First-principles data

YAsTe in P4/nmm (at 1.5 GPa) was studied in DFT-PBEsol, where its lowest optical-branch frequency at the BZ center (negative for an imaginary mode) equals 46.58 cm⁻¹.